Calculated properties

Calculations on wurtzite Al0.75Sc0.25N:Zr with 6.25% cation-site substitution and 2.08% of cation sites vacant for charge compensation (film orientation (0001), biaxial strain 0%, one Al32Sc12Zr3N48 SQS, switching path: uniform, via layered hexagonal) with LDA (remark: not checked against measurements) yield an activation barrier for ferroelectric switching of 156.8 meV per formula unit, an end-point energy difference of the switching path (final minus initial) at fixed dopant arrangement of 9.6 meV per formula unit and a P_sp (half the switching charge along c) of 99.4 μC/cm2.
With rev-vdW-DF2, we obtain for Pt adatom on monolayer WSe2, biaxial tensile strain ε = 3%, single-adatom limit (remark: the same calculation in r2SCAN+rVV10 missed its lab check on metal adatoms) an energy of adsorption from the free atom (negative for stable adsorption) of -2.941 eV.
With HSE06, we obtain for Pd in an interstitial position in Al2MgO4 spinel (Fd-3m, No. 227) (remark: a lower state may be missing; this method missed its lab check on levels) a ZPL position for hole capture by a center of charge 0 of 4.06 eV, a relaxation energy E_rel (hole capture, initial charge 0) of 1.50 eV, an average phonon energy for hole capture in charge state 0 of 62 meV, a ΔE_b (classical, nonradiative hole capture, q = 0) of 1.08 eV, an emission peak energy for radiative hole capture in charge state 0 of 2.55 eV and a 300 K emission peak width (FWHM) for capture of a VBM hole by the 0 charge state of 0.79 eV.
Calculations on a hydroxyl's O at interstitial H (charge +1) in amorphous ternary oxide containing indium and zinc in a mole ratio of 1 to 3 with HSE06 ΔSCF on r²SCAN geometries (remark: a learned potential made the glass; without the cell's charged background, about 0.2 eV higher per unit of positive charge; some sites include a lasting rearrangement of the glass) yield an O 1s XPS binding-energy shift from the element's average in the defect-free film (mean over the 12 sites 3-fold coordinated by Zn) of 1.49 eV.
With RPBE//rev-vdW-DF2, we obtain for Ir(EtCp)(CO)2 adsorbed on Ir(111) precovered with 7.4 O per nm² (slab cell with a surface area of 1.61 nm²) (remark: the same calculation in rev-vdW-DF2 missed its lab check on clean surfaces; an adsorbate's ring lies on the surface, and has nearly left its metal) a change in adsorbate binding energy from the clean surface (positive = weakened, negative = strengthened) of 1.73 eV.
With harmonic transition-state theory on RPBE//rev-vdW-DF2, we obtain for the reaction SiH3CH3* → CH3* + SiH3* on Si-terminated NbSi2(10-12) precovered with 5.2 I per nm² (1.53 nm² cell) (remark: the layer rearranges into a higher form than its reference, and a lower one may exist; an adsorbed state may be short-lived; the surface itself rearranges; a lower path, on which other bonds change too, may exist) a log10(k_rev/s⁻¹) at 300 °C, per site at unit coverages of -11.2.
Calculations on near-interfacial V_O with a neighboring 2 O → 2 N substitution in the a-SiO2/a-InGaZnO4 stack (model 2) (z = 3.2 Å into amorphous InGaZnO4, with z = 0 at interface 1) with TASK (remark: one site in one model; a metastable level in HSE06; the glass itself may hold the carrier; involves a charge at which two N have bonded as N2 or its anion; a nearby site is lower; a lower state of another sort isn't counted; the defect moves or rebonds away from this site; includes a wider rearrangement of the stack; an unsure charge correction; the same calculation in HSE06 missed its lab check) yield a +5/+4 CTL referenced to the VBM of amorphous InGaZnO4 of 1.64 eV.
Calculations on an N atom (bonded to 3 Si at 1.73 to 1.88 Å; 3.5 Å from the defect's centre; 3.7 Å into the amorphous Si3N4 from the interface at the metal face (0001) of Al0.25Ga0.75N) at an N vacancy (charge -1; 5.3 Å into the amorphous Si3N4 from the interface at the N face (000-1) of Al0.25Ga0.75N) in a stack of Si3N4/Al0.25Ga0.75N system (polar Al0.25Ga0.75N orientations) with PBEsol ΔSCF on HSE06 geometries (remark: atoms' shifts narrowly missed their lab check; one small model of the interface) yield a N 1s core-level shift (CLS) referenced to the same atom in the defect-free cell of -0.34 eV, a contribution of initial-state effects to the nitrogen 1s XPS shift compared with the same atom without the defect of -0.30 eV and a core-hole screening contribution to the N 1s shift with respect to the same atom in the absence of the defect of -0.04 eV.
With r²SCAN ΔSCF on HSE06 geometries, we obtain for an O atom (bonded to 2 Ga at 1.88 to 1.89 Å and 1 Zn at 1.94 Å; 3.2 Å from the defect's centre; 1.1 Å into the amorphous InGaZnO4 from the interface) at an O vacancy with added S (charge 0; 0.3 Å into the amorphous Al2O3 from the interface) in a stack of amorphous Al2O3 on an amorphous InGaZnO4 substrate (remark: atoms' shifts narrowly missed their lab check; one small model of the interface; includes a wider rearrangement of the stack) an oxygen 1s binding energy minus its average over the interior of the amorphous InGaZnO4 lacking the defect of -0.62 eV.
With binary-encounter-Bethe (BEB) theory on G0W0 levels//ωB97X-D3(BJ), we obtain for gaseous GeF3I (name: trifluoroiodogermane) (remark: not checked against measurements) an electron ionization (EI) cross-section peak energy of 84 eV.
With r²SCAN + Landauer transport, we obtain for Ni substituting for Al at the (211) twin boundary of θ-CuAl2 (solute concentration per unit boundary area: 2.71 nm⁻²) (remark: this method missed its lab check on pure metals' clean boundaries; may include another fault beside the boundary; may not be converged) an additional specific resistance due to the solute of 0.153 fΩ m², a RA of 1.07 fΩ m², an average probability of electron reflection of 50.4 % and a Landauer–Büttiker conductance per unit area of 0.4721 ×10¹⁵ S/m².
With PBEsol on r²SCAN+rVV10 geometries, we obtain for a superlattice of alternating (100) layers of anatase TiO2 and ZrO2 (3+1 cation planes per period, unconstrained cell, P21/m, ideal anatase parent axes) (remark: not checked against measurements) an average oxygen Born charge along a of -3.11 e, a mean oxygen dynamical effective charge along the b axis of -3.05 e and an average dynamical effective charge of oxygen in the c direction of -2.74 e.
With optB88-vdW//rev-vdW-DF2, we obtain for the reaction Mo(N(CH3)2)4* → Mo(CH3NCH2)(N(CH3)2)3* + H* on Mo(110) precovered with 9.1 NH per nm² (1.75 nm² cell) (remark: the same calculation in rev-vdW-DF2 missed its lab check on clean surfaces' barriers; the layer rearranges into a higher form than its reference, and a lower one may exist; the layer has a lower arrangement that the search missed) a barrier height from the adsorbed reactant to the transition state of 0.56 eV.
With r²SCAN ΔSCF on HSE06 geometries, we obtain for an O atom (bonded to 2 Al at 1.70 to 1.72 Å with an angle of 119°; 2.4 Å from the defect's centre; 5.2 Å into the amorphous Al2O3 from the interface at the Ga face (0001) of Al0.25Ga0.75N) at interstitial H (charge -1; 3.4 Å into the amorphous Al2O3 from the interface at the Ga face (0001) of Al0.25Ga0.75N) in a stack of Al2O3 on Al0.25Ga0.75N(0001) (remark: atoms' shifts narrowly missed their lab check; one small model of the interface; the glass has partly ordered) an oxygen 1s binding energy minus its average over the interior of the amorphous Al2O3 lacking the defect of -1.69 eV.
Calculations on Re on Al's site in alpha-Al2O3 (R-3c) (net spin 1 μB at charge -1 and 0 μB at charge -2) with DD-r²SCAN + one-dimensional multiphonon theory with HSE06 coupling (remark: such values missed their lab check badly, and real capture can be far faster) yield a σ_n(T = 300 K) for direct multiphonon capture of an electron at a defect of charge -1 of 2.6e-19 cm².
Calculations on Cd-substituted wurtzite ZnO (8.33% cation-site substitution) ((0001) film, ε_xx = ε_yy = +3%, single SQS cell (Zn44Cd4O48), lowest unconstrained switching pathway found, 48 f.u. switched) with PBEsol (remark: not checked against measurements) yield an activation barrier for ferroelectric switching of 44.3 meV per formula unit.
With transition-state theory on PBEsol, we obtain for an individual Ag adatom at the Zr(0001) B-step with triangular microfacets (remark: the same calculation in r2SCAN+rVV10 missed its lab check on barriers) a hop-over (roll-over) step-descent rate per path at 25 °C of 7.3 s⁻¹, a hop-over (roll-over) step-descent rate per path at 100 °C of 1400 s⁻¹, a hop-over (roll-over) step-descent rate per path at 250 °C of 530000 s⁻¹ and a hop-over (roll-over) step-descent rate per path at 400 °C of 1.4e+07 s⁻¹.
Calculations on an O-for-C substitution complexed with a Ti-for-Si substitution in 4H-SiC (P63mc, No. 186) (most stable configuration of each charge state) with HSE06 (remark: not checked against measurements) yield a ΔE^f (q = +2, E_F = E_v, hydrostatic, ΔV/V_0 = -1.5%) of 57 meV, a ΔE^f (q = +2, E_F = E_v, hydrostatic, ΔV/V_0 = +1.5%) of -56 meV, a ΔE_form (-2% biaxial strain, (001) plane, q = +2, E_F at VBM) of 400 meV, a ΔE_form (+2% biaxial strain, (001) plane, q = +2, E_F at VBM) of -95 meV, a strain-induced shift in formation energy for the lowest-energy defect orientation, uniaxial stress along [100], -1% strain, q = +2, E_F = E_VBM of 136 meV and a strain-induced shift in formation energy for the lowest-energy defect orientation, uniaxial stress along [100], +1% strain, q = +2, E_F = E_VBM of -4 meV.
With PBE0-D3(BJ)//ωB97X-D3(BJ), we obtain for the gas-phase dissociative electron attachment e⁻ + VCl3(OSiMe3) → VCl2(OSiMe3) + Cl⁻ (remark: not checked against measurements) a thermochemical threshold at 0 K of -0.37 eV.
With r2SCAN, we obtain for an O atom (bonded to 4 Zn; 3.02 Å from the defect) at an O vacancy (charge +2; the missing O was bonded to 1 Ga and 2 Zn; nearest metals Ga at 1.9 Å, Zn at 2.6 Å, Zn at 3.0 Å, Ga at 3.0 Å and Zn at 3.6 Å) in amorphous ternary oxide containing gallium and zinc in a mole ratio of 1 to 2 (remark: not checked against measurements; a learned potential made the glass; without the cell's charged background, about 0.2 eV higher per unit of positive charge; with the core hole its sign may differ) an initial-state ΔBE(O 1s) vs. the O mean in the defect-free film of -0.13 eV and an initial-state O 1s core-level binding energy shift relative to the same atom in the defect-free structure of 0.09 eV.
With rev-vdW-DF2, we obtain for CH3 adsorbed at 4.0 N(CH3)2 nm⁻² precoverage on the Si-terminated tetragonal MoSi2(112) surface (slab cell with a surface area of 1.24 nm²) a q_Bader(ads) of -0.65 e, a ΔWF on adsorption of -0.02 eV and a highest-frequency harmonic mode of the adsorbate of 3041 1/cm.
Calculations on the second transition state in the aqueous cleavage of the Si-N bond of Si(SiH3)2(NH2)-NHSiH3 (a cluster model of silicon-rich nitride) by HF with H3O⁺ (3 further explicit waters, etchant at 1 mol/L, its parts already together, associative path; at this point: H transfer) with B3LYP-D4/C-PCM yield a Si–N(leaving group) distance of 1.819 Å and an unsigned wavenumber of the imaginary mode of 935 1/cm.
With PBEsol on r²SCAN geometries, we obtain for the recoil ejection of MgCl from the surface of initially bare MgO(100), with O replaced by 2 Cl at 0.7 per nm² (outward-normal kick to the whole MgCl group incl. shared ligands, 4 Mg-O and 3 Cl-Mg bonds to the surface, Mg 2.45 Å below the highest atom, 1.41 nm² cell, 0 K) (remark: not checked against measurements) a neutral MgCl removal energy at frozen geometry of 10.16 eV.
Calculations on N on O's site in Si2N2O (Cmc21) (net spin 1 μB at charge 0 and 0 μB at charge -1) with HISS + one-dimensional multiphonon theory with HSE06 coupling (remark: from an extrapolated curve; other routes probably dominate; such values missed their lab check badly, and real capture can be far faster) yield a direct multiphonon hole capture cross-section at room temperature, charge state -1 of 1.6e-16 cm².